DFT results

According to transition-state theory on HSE06-D3(BJ)//r2SCAN+rVV10, the reaction N-H* + RuCp2 → N-Ru(C5H5)* + CpH (RuCp2 = bis(cyclopentadienyl)ruthenium) on (0001) surface of β-Si<sub>3</sub>N<sub>4</sub> bearing 6.0 Si-H bonds and 6.0 NH groups per square nanometer (1.50 nm² cell, gas at 10 Pa) (remark: r2SCAN+rVV10 missed its lab check on sticking probabilities; with estimated vibrations) has a log10 of the forward rate constant from the adsorbed state (s⁻¹) at 250 °C of -17.5.
According to ωB97M-V//r2SCAN+rVV10, the reaction O-[C3H9Si]* + Mn(iPr-amd)2 → O-Mn(iPr-amd)* + [C3H9Si]iPr-amd (Mn(iPr-amd)2 = bis(N,N'-diisopropylacetamidinato)manganese) at a full inhibitor layer of (dimethylamino)trimethylsilane (bound by SiMe3(NMe2) + H* → SiC3H9* + C2H7N; 2.8 per nm²), less one molecule per cell, on amorphous SiO2 with 4.1 OH per nm² (1.45 nm² cell) (remark: not checked against measurements; a higher saddle may lie on the way; an unconfirmed saddle; crowded by its periodic images; one patch of a glass that a learned potential made; the slab has a lower form) has an E<sub>TS</sub> − E<sub>IS</sub>, with the adsorbed state as initial state (IS) of 2.74 eV.
According to rev-vdW-DF2//r2SCAN+rVV10, the reaction GaCl3 → GaCl2* + Cl* at a full inhibitor layer of aniline (bound by aniline → C6H6N* + ½ H2; 4.5 per nm²) on clean TiN(100) surface (1.78 nm² cell) (remark: not checked against measurements; other bonds change too) has a reaction energy from the separated reactants to the adsorbed products of -0.12 eV.
According to transition-state theory on r2SCAN+rVV10, MoCl5 adsorbed on a full inhibitor layer of aniline (bound by aniline → C6H6N* + ½ H2; 3.5 per nm²), less one molecule per cell, on 0.50 ML O/W(110) in the (2×1) phase (3-fold hollow sites) (1.70 nm² cell) (remark: not checked against measurements; with estimated vibrations) has an Arrhenius desorption activation energy of the intact molecule at 400 °C of 2.34 eV, a log10 of the pre-exponential factor for molecular desorption in s⁻¹ at 400 °C of 17.6, a log10 of the rate constant for non-dissociative desorption in s⁻¹ at 250 °C of -5.0, a log10 of the rate constant for non-dissociative desorption in s⁻¹ at 400 °C of 0.1 and a log10 of the rate constant for non-dissociative desorption in s⁻¹ at 550 °C of 3.3.
At the transition-state theory on rev-vdW-DF2//r2SCAN+rVV10 level, bis(cyclopentadienyl)cobalt adsorbed on a full inhibitor layer of butanethiol (bound by BuSH → C4H9S* + ½ H2; 6.1 per nm²), less one molecule per cell, on clean cobalt (0001) surface (1.47 nm² cell) (remark: not checked against measurements; its electronic state is in doubt; with estimated vibrations) shows a log10 of the rate constant for non-dissociative desorption in s⁻¹ at 150 °C of 12.6.
According to transition-state theory on rev-vdW-DF2//r2SCAN+rVV10, the reaction ZnEt2 → C4H9Zn* + H* (by C-H scission; ZnEt2 = diethylzinc) at a full inhibitor layer of butanethiol (bound by BuSH → C4H9S* + ½ H2; 5.9 per nm²) on clean molybdenum (110) surface (1.54 nm² cell, gas at 10 Pa) (remark: not checked against measurements; from a constrained structure, not a true saddle; the inhibitors move aside, over an unknown barrier; the top may be a constrained point on the way into the layer; with estimated vibrations) has an E<sub>a</sub>(from adsorbed state, 250 °C) in the Arrhenius rate law of 2.24 eV, a log10 of the forward rate constant from the adsorbed state (s⁻¹) at 250 °C of -8.9 and a decadic logarithm of the reaction probability per incident molecule at 250 °C of -23.6.
At the r2SCAN+rVV10 level, the reaction MoO(OH)(acac)2* + H2 → MoHO(OH)(acac)* + Hacac on AlN(0001), with NH2 on three in four of the top Al atoms and NH3 on the rest, carrying the product of N-H* + MoO2(acac)2 → N-MoO(OH)(acac)2* (1.00 nm² cell) (remark: not checked against measurements; an unconfirmed saddle; the adsorbed and transition states count from slightly different forms of the surface; the polar slab has an unscreened field; the precursor's own reaction is doubtful; the saddle covers only part of the step) shows an E<sub>TS</sub> − E<sub>IS</sub>, with the adsorbed state as initial state (IS) of 1.00 eV.
According to transition-state theory on optB88-vdW//r2SCAN+rVV10, (cyclopentadienyl)tris(dimethylamido)hafnium adsorbed on a full inhibitor layer of octylphosphonic acid (bound by OctPO3H2 → PC8H18O3* + ½ H2; 5.7 per nm²), less one molecule per cell, on bare Ru(0001) (1.57 nm² cell) (remark: not checked against measurements; the reference layer relaxed to a lower form; with estimated vibrations) has a log10 of the rate constant for non-dissociative desorption in s⁻¹ at 150 °C of 8.4, a log10 of the rate constant for non-dissociative desorption in s⁻¹ at 250 °C of 10.5 and a log10 of the rate constant for non-dissociative desorption in s⁻¹ at 350 °C of 11.8.
At the transition-state theory on r2SCAN+rVV10 level, dicarbonyl(cyclopentadienyl)(ethyl)ruthenium adsorbed on a full inhibitor layer of butanethiol (bound by BuSH → C4H9S* + ½ H2; 6.1 per nm²) on clean copper (111) surface (1.48 nm² cell, gas at 10 Pa) (remark: not checked against measurements; with estimated vibrations) shows a log₁₀ of the equilibrium fractional surface coverage of the undissociated molecule at 250 °C, reactions excluded of -11.1.
According to r2SCAN+rVV10, MoO2Cl2 adsorbed on a full inhibitor layer of butylphosphonic acid (bound by BuPO3H2 → PC4H10O3* + H*; 2.8 per nm²), less one molecule per cell, on wz-CoO(0001) with 5.7 bridging OH nm⁻², as a model of the native oxide on cobalt (1.40 nm² cell) has a shortest distance from the molecule's Mo to the surface's O of 2.10 angstrom, a shortest distance from the molecule's O to the surface's Co of 1.87 angstrom, a vertical position of the precursor's Mo atom relative to the topmost non-hydrogen atom of the unperturbed layer, positive above of -3.7 angstrom and a net Bader charge on the adsorbed molecule of -0.32 e.
According to r2SCAN+rVV10, the reaction Hf(NMe2)4 → HfC8H24N4(H)* (in which the surface's O-H bond parts, with what it took from the surface in brackets; Hf(NMe2)4 = tetrakis(dimethylamido)hafnium) at a full inhibitor layer of phenylphosphonic acid (bound by PhPO3H2 + OH* → PC6H5O3* + H* + H2O; 3.3 per nm²), less one molecule per cell, on amorphous HfO<sub>2</sub> with 6.7×10¹⁴ OH/cm² (1.19 nm² cell) (remark: one patch of a glass that a learned potential made) has a transition-state N–H distance (reacting atoms) of 1.56 angstrom and a transition-state O–H distance (reacting atoms) of 1.09 angstrom.
At the transition-state theory on r2SCAN+rVV10 level, H2 adsorbed on amorphous Al2O3 with 7.2 OH per nm², carrying the product of O-H* + MoCp2H2 → O-MoH2(C5H5)* + CpH (1.11 nm² cell, gas at 10 Pa) (remark: not checked against measurements; one patch of a glass that a learned potential made; the slab has a lower form) shows a log₁₀ of the equilibrium fractional surface coverage of the undissociated molecule at 250 °C, reactions excluded of -7.4.
At the r2SCAN+rVV10 level, the reaction C6H15O3Si* + H2 → Si(nPr)(OMe)3 + H* at a full inhibitor layer of trimethoxy(propyl)silane (bound by Si(nPr)(OMe)3 → SiC6H15O3* + ½ H2; 1.8 per nm²) on bare Pt(111) (1.67 nm² cell) (remark: this method missed its lab check on layers' densities and losses; the saddle may be that of another motion) shows an E<sub>TS</sub> − E<sub>IS</sub>, with the adsorbed state as initial state (IS) of 0.21 eV, a saddle-point energy relative to the isolated reactants of 0.12 eV and a maximum activation energy from any minimum along the reaction path of 0.74 eV.
At the transition-state theory on rev-vdW-DF2//r2SCAN+rVV10 level, the reaction Ge-H* + MoCl5 → Ge-MoCl4* + HCl on H/Ge(100)-(2×1) at one H per dimer atom (1.28 nm² cell, gas at 10 Pa) (remark: this method missed its lab check on sticking probabilities; an electron probably moves on adsorption) shows a log10 of the net turnover frequency in s⁻¹ at 150 °C, neglecting competing reactions of 3.7, a log10 of the net turnover frequency in s⁻¹ at 250 °C, neglecting competing reactions of 3.1, a log10 of the net turnover frequency in s⁻¹ at 350 °C, neglecting competing reactions of 2.7 and a log10 of the net turnover frequency in s⁻¹ at 450 °C, neglecting competing reactions of 2.4.
According to transition-state theory on r2SCAN+rVV10, the reaction Ru(cymene)(chd·H)* + H2 → RuH(cymene)* + chd·H2 on hydroxylated monoclinic ZrO2(-111), with 4.5 bridging OH per nm², carrying the product of O-H* + Ru(cymene)(chd) → O-Ru(cymene)(chd·H)* (1.33 nm² cell, gas at 10 Pa) (remark: not checked against measurements) has an Arrhenius activation energy of the gaseous product's desorption step, 250 °C of 1.04 eV, a log10(A<sub>des</sub> / s⁻¹) for the gaseous product at 250 °C of 18.1 and a decadic logarithm of the rate constant for release of the gaseous product from the surface in s⁻¹ at 250 °C of 8.1.